DFT results

Formula	Symmetry	System	Method	Remark	Result	measured
Ba₃Pb₂(BO₃)₃Cl	C222₁	-	r2SCAN+rVV10	-	magnetic moment 0.00 μB per atom	-
Ca₈PdAu₄	R3̄m	-	DFT-r2SCAN	the magnetic order is undecided	largest atomic moment 0.02 μB; magnetisation 0.02 T	-
In₂GeTe₆	C2/c	-	DD-RSH-CAM with spin-orbit coupling	-	calculated excess of the least direct gap over the band gap by DD-RSH-CAM 0.06 eV	-
LiMnVF₆	P321	-	r2SCAN+U	-	lowest optical vibration at Γ 104 cm⁻¹	-
Co₂₄Pt₅	I4̄3m	-	DFT-PBEsol	-	largest atomic moment 1.76 μB; magnetisation 1.49 T; size of the spin polarisation at Fermi level 72 %; lead of parallel spins over the best other order 169 meV per magnetic atom	-
Mg4CdSe5	P3m1	temperature: 300	Boltzmann equation in the hybrid HSE06	-	mean lattice thermal conductivity at 300 K by the Boltzmann equation in HSE06 8.93 W/(m K); lattice thermal conductivity in its worst direction at 300 K by the Boltzmann equation in HSE06 4.54 W/(m K); ratio of the best direction's lattice thermal conductivity to the worst's at 300 K by the Boltzmann equation in HSE06 2.45; mean width of the phonons, as a share of their frequency, at 300 K by the Boltzmann equation in HSE06 1.02 %	-
Ba₅Al₆O₁₄	Cmc2₁	-	DFT-HSE06	-	volume 15.3 Å³ per atom	-
TmCo₂Ge₂	I4/mmm	-	DFT-r2SCAN	-	volume 15.3 Å³ per atom	-
Sc₃InN₂	P6₃/mmc	-	DFT-r2SCAN	-	phonon-limited resistivity at 300 K along the best direction 12.21 μΩ cm	-
Sc3FeC4	Immm	-	r2SCAN, from the optical spectrum	-	plasma energy of the free electrons 2.45 eV	-
LuHf₅Si₄	Amm2	-	DFT-r2SCAN	-	magnetic moment 0.00 μB per atom	-
Si₂Se	Cmcm	(110) slab	DFT-r2SCAN	perhaps lowered by a distortion	surface energy 0.48 J/m²	-
MoSeS	P3̄m1	-	r2SCAN+rVV10	-	shear modulus 29 GPa; Young's modulus 74 GPa	-
Ba₆Y₂Ga₄O₁₅	P2/c	(013) slab	DFT-r2SCAN	-	surface energy 1.04 J/m²	-
ZrNb₂C₂	R3̄m	-	phonons alone in r2SCAN, at 300 K	-	mean free path of electrons at 300 K in r2SCAN 12.9 nm	-
diamond (C)	-	(111) slab	DFT-r2SCAN	-	surface energy 6.17 J/m²	surface energy 5.5 J/m² (diamond, single crystal, (111) face)
Li₃BiS₃	R3̄	(101̄1) slab	DFT-r2SCAN	-	surface energy 0.40 J/m²	-
SC16 GaAs	Pa3̄	-	DFT-r2SCAN	-	bulk modulus 68 GPa	GaAs (phase not stated): bulk modulus 78.4 GPa (77.4 K)
LaMnC	P4/nmm	-	r2SCAN+rVV10	the magnetic order is undecided	magnetic moment 0.58 μB per atom	-
RbInO₂	R3̄m	-	DD-RSH-CAM with spin-orbit coupling	-	calculated band gap 4.95 eV	-
Dy₂RhGa₃	Cm	(201̄) slab	DFT-r2SCAN	-	surface energy 1.03 J/m²	-
B1 HfC	-	-	r2SCAN+rVV10	-	magnetic moment 0.00 μB per atom	-
Ba₂NiWO₆	Fm3̄m	(111) slab	DFT-r2SCAN	may be polar	surface energy 1.51 J/m²	-
Na₂Cu₅Si₄O₁₄	P1̄	-	HSE06, on the structure from r2SCAN+U, of the electrons alone, at long wavelengths	-	birefringence 0.163; refractive index 1.741	-
ScZr2Ga2	P4/mbm	-	DFT-r2SCAN	-	bulk modulus 106 GPa	-
Mn₂Ir	Cmmm	-	r2SCAN, with independent particles	-	film's extinction coefficient k at 193 nm 2.10; film's refractive index n at 193 nm 1.08; thickness for an optical density of 3 at 193 nm 53 nm	-
Fe3Ni	Fm-3m	-	DFT-PBEsol	-	mean spin polarisation of a current that phonons alone scatter 94 %; largest spin polarisation along any direction of a current that phonons alone scatter 94 %; size of the mean spin polarisation of a current that phonons alone scatter 94 %; phonon-limited resistivity at 300 K along the best direction 4.03 μΩ cm	-
Sr6YGa(BO3)6	R-3	(02-21) surface	DFT-r2SCAN	-	surface energy 1.00 J/m²	-
Ruddlesden–Popper Sr₄V₃O₁₀	-	-	DFT-r2SCAN	the magnetic order is undecided	largest atomic moment 0.86 μB; size of the spin polarisation at Fermi level 98 %	-
AgMg₂InSe₄	Cm	-	MPB, on r2SCAN+rVV10 with the gap of HSE06	-	least pitch of two waveguides at 1550 nm 1685 nm	-
Zn₂In₂O₅	R3m	-	DFT-r2SCAN	-	shear modulus 48 GPa; Young's modulus 130 GPa	-
LiNb₃O₈	P2₁/c	-	DFT-HSE06	-	static dielectric constant 35.0	static permittivity 34